Simulation summary

formula & space group & case & method & remark & result & expt. \\
\hline
AuPd & R-3m & (11-20) slab, 10.1 Å film & PET-MAD-S 1.6 (machine-learned potential) & - & surface energy per unit area 1.4 J m⁻² & - \\
Sn2GeSe6 & C2/m & sheet, 2 layers & rev-vdW-DF2 & - & electron affinity 5.8 eV & - \\
ordered Zr0.5Ti0.5Si2 & F222 & (110) slab, 6.4 Å film & PET-OMAD-S (machine-learned potential) & - & surface energy per unit area 2.1 J m⁻² & - \\
Cl6CsRbSr2 & Amm2 & - & mBJ & - & electron effective mass m* 1.03 m0 & - \\
Al6PAs2Sb3 & P3m1 & neutral Sb vacancy (site 2 of 3), 48-atom cell & LDA & doubtful: the moment doesn't fit the electron count, so bands are partly filled on this k-mesh & net spin magnetization integrated over the cell 0.671 Bohr magnetons; maximum local spin moment 0.164 Bohr magnetons & - \\
Mo3TlTe3 & P63/m & neutral Te-on-Tl antisite, 28-atom cell & LAK & doubtful: the moment doesn't fit the electron count, so bands are partly filled on this k-mesh & theoretical electronic gap between occupied and empty levels 0.000 eV & - \\
S4TaW & P-6m2 & Cr incorporated on the W sublattice, 1 in 4 & PBE+D3(BJ) & doubtful & density of states N(E) averaged over approximately E_F ± 0.4 eV 0.336 states/eV per atom & - \\
L12 AuCu3 & - & (111) slab, 11.0 Å film & r2SCAN & - & theoretical electronic band gap 0.0 eV & bulk AuCu3 (Pm-3m): band gap 0 eV (a metal, no gap) \\